Compound & Case & Theory & Remark & NQCC C_Q for ¹⁷O [MHz] \\
\hline
amorphous InGaZnO4 of low density (5.24 g/cm³) & O atom (bonded to 3 In and 1 Ga at 2.06 to 2.30 Å), defect-free, quenched sample 5 & LAK on r2SCAN geometries & such values missed their lab check; a learned potential made the glass & 2.34 \\
amorphous In-Zn oxide (In:Zn = 2:1) & O atom (bonded to 3 In and 1 Zn; 2.73 Å from the defect) at an O vacancy (charge +2; the missing O was bonded to 3 In; nearest metals In at 2.1 Å, In at 2.6 Å, In at 3.4 Å, In at 3.5 Å and In at 3.5 Å) & LAK on r2SCAN geometries & such values missed their lab check; a learned potential made the glass & -2.91 \\